DFT results

Compound	Symmetry	System	Theory	Remark	Result	experiment
Ta2NbMo2C5	I4/mmm	-1% biaxial strain in the (001) plane	DFT (PBE)	-	volume 10.8 Å³ per atom	-
rhombohedral HfGe4SiN8	R3m, #160	-	DFT (r2SCAN)	-	theoretical band gap 2.35 eV	-
trigonal TaTiSi	P3212, #153	-	DFT (r2SCAN)	-	theoretical band gap 0.00 eV	-
Bi2Te2Se	-	isolated sheet, biaxial in-plane strain ε = -1%	DFT (PBEsol)	-	mean distance to the nearest neighbour 3.029 Å; height between the outermost atoms 7.286 Å; shortest distance from Bi to its first shell of neighbours 3.020 Å; longest distance from Bi to its first shell of neighbours 3.064 Å	-
YCl3	-	isolated sheet	revTPSS	-	electron affinity 3.19 eV	-
Ti3C2Si	P63/mmc	-	DFT (PBE)	-	formation energy -0.88 eV per atom	-
CsAgF2	P4/mmm	-	DFT (PBEsol)	-	formation energy -1.55 eV per atom	-
trigonal Ba3SrTaNbO9	P3m1, #156	-	DFT (PBEsol)	-	lattice constant a 5.936 Å; lattice constant c 7.611 Å; density 6.560 g/cm³; mean distance to the nearest neighbour 2.169 Å	-
CaF2-type AuIn2	-	-	MS2	-	theoretical band gap 0.00 eV	band gap 0 eV (a metal, no gap)
orthorhombic HfWO5	Pmn21, #31	-0.5% (010) biaxial strain	DFT (LDA)	-	energy relative to the unstrained cell 1.126 meV/atom; mean in-plane stress, positive in tension -2.284 GPa	-
α2-Ti3Al	-	under uniaxial strain of +1% in the [0001] direction, other dimensions fixed	DFT (r2SCAN)	-	mean distance to the nearest neighbour 2.822 Å; shortest distance from Ti to its first shell of neighbours 2.814 Å; longest distance from Ti to its first shell of neighbours 2.939 Å	-
rhombohedral ordered Mg0.5Zn0.5O	R3m, #160	+1.2% (0001) biaxial strain	PBEsol+D3(BJ)	doubtful	hole mass (harmonic mean over directions) 0.692 m_e	-